## Fe<sub>3</sub>OsB<sub>8</sub> (space group Amm2)
SevenNet-l3i5 (machine-learned potential) results
atomic volume: 8 A^3/atom